Calculations on sulfur substituted for molybdenum at the (114)[1-10] symmetrical tilt grain boundary in C11b-structured MoSi2 (one Mo atom replaced by solute per 0.81 nm² of GB, 2.2 Å from the boundary plane) with DFT-r2SCAN (remark: not checked against measurements) yield a ΔE_seg from a substitutional site in bulk MoSi2 (negative = attractive) of -1.96 eV.
Calculations on S substituting for Si at the coincidence interface of tetragonal MoSi2(110) with N-terminated TiN(111) (substituting on the most compressed Si site, one solute atom per 0.71 nm², matched at 4:9 surface cells, rotated by 0.1°, TiN strained by 0.9% and 0.6%) with DFT-r2SCAN (remark: not checked against measurements; an idealized interface, with no sites tried inside the TiN; the solute relaxes over 1 Å off that site) yield a ΔE_seg from a substitutional site in bulk MoSi2 (negative = attractive) of -0.81 eV.